DFT results

Crystal  Space group  System  Theory  Remark  Result
α-PbO2-type SnO2  Pbcn  B substituting for Sn, 1 in 8  DFT-r2SCAN  -  substitution energy 2.74 eV
Ga<sub>8</sub>La<sub>2</sub>Ni  Cmmm  Sc<sub>La</sub>, 1/6 substitution  mBEEF  -  DOS within ~0.4 eV of E<sub>F</sub> 0.400 states/eV per atom
MoO<sub>5</sub>V  P4/n  W<sub>Mo</sub>, 1/4 substitution  DFT-HSE06  doubtful  substitution energy -0.71 eV
C<sub>4</sub>Mo<sub>2</sub>SiZr  P3m1  (11-20) face, d<sub>slab</sub> = 5.1 Å  AM05  doubtful: it includes the strain energy of another functional's geometry  γ<sub>surf</sub> 2.14 J/m²
Ga<sub>5</sub>N<sub>2</sub>P<sub>2</sub>Sb  Cm  -  DFT (LDA)  -  DOS within ~0.4 eV of E<sub>F</sub> 0.168 states/eV per atom
AsCaLi  -  film, in (001) orientation,, ca. 8 Å thick, outermost calcium exchanged for cadmium  SOGGA  -  ionisation energy 3.91 eV
Al<sub>3</sub>FeSi<sub>2</sub>Zr<sub>3</sub>  P-62m  (10-10) face, d<sub>slab</sub> = 17.1 Å  PET-OMat-S (machine-learned potential)  -  γ<sub>surf</sub> 1.53 J/m²
BiCsSSe  R3m  -  DFT-HSE06  -  elastic constant C<sub>44</sub> 21.84 GPa; Hill-averaged Poisson ratio 0.263; longitudinal sound velocity v<sub>l</sub> (polycrystalline) 3.317 km/s; shear sound speed (polycrystalline) 1.881 km/s; Θ<sub>D</sub> (elastic) 195.5 K
ZnWS4  C2/c  -  DFT-HSE06  -  calculated E<sub>gap</sub> 0.47 eV
Ba<sub>3</sub>Hf<sub>2</sub>InO<sub>9</sub>  P-3m1  -  DFT-HSE06  -  DOS within ~0.4 eV of E<sub>F</sub> 0.603 states/eV per atom
chalcopyrite As<sub>2</sub>GeZn  I-42d  Si<sub>Ge</sub>, 1/10 substitution  PET-MAD-S 1.6 (machine-learned potential)  -  substitution energy -0.21 eV
AuBr<sub>4</sub>Cs<sub>5</sub>  I4/mmm  (100) face, d<sub>slab</sub> = 10.2 Å  AM05  -  E<sub>vac</sub> − E<sub>CBM</sub> 1.10 eV